Simulation summary

Ta5TiC3Si3 [Cm], -1.5% biaxial strain in the (001) plane by RPBE → density of states N(E) averaged over approximately E_F ± 0.4 eV 0.410 states/eV per atom
Mg14ZnAl [Amm2, No. 38] by WC → density of states N(E) averaged over approximately E_F ± 0.4 eV 0.375 states/eV per atom